formula; symmetry; theory; bulk modulus B [GPa]
cubic Na6TeSeH2; Fm-3m, #225; PBEsol+D3(BJ); 32
monoclinic Fe2Pd2Ni5; C2/m, #12; r2SCAN meta-GGA; 198